Computed values

CsCuGeTe3 [P4cc], (210) surface; r2SCAN meta-GGA; surface energy 0.18 J/m²
LiVN2 (2 1 1) [I-42d]; r2SCAN meta-GGA (remark: may be polar); surface energy 1.80 J/m²
Rh4ZnAl3 (3 2 1) [Im-3m]; r2SCAN meta-GGA; surface energy 2.42 J/m²
PtGe2 (platinum digermanide) [Pnnm], (0 0 1) surface; r2SCAN meta-GGA; surface energy 1.08 J/m²
ScTiB4 (1 1 1) [Pmmm]; r2SCAN meta-GGA; surface energy 2.86 J/m²
Zr5Pb2Te (0 1 1) [Cmcm]; r2SCAN+rVV10; surface energy 1.43 J/m²
K6O (1 0 3) [I4/mmm]; r2SCAN meta-GGA; surface energy 0.13 J/m²
Be2ClF7 (0 1 1) [Ama2]; r2SCAN+rVV10; surface energy 0.48 J/m²
Ga2Ge2Se (2 1 5) [I4_1/amd]; r2SCAN meta-GGA; surface energy 0.74 J/m²
Sr6CBi2 (3 3 1) [Fm-3m]; r2SCAN meta-GGA; surface energy 0.56 J/m²
LaRhC (1 1 3) [P4_2/mmc]; r2SCAN meta-GGA; surface energy 1.36 J/m²
β-cadmium diphosphide (0 0 1); r2SCAN meta-GGA; surface energy 0.49 J/m²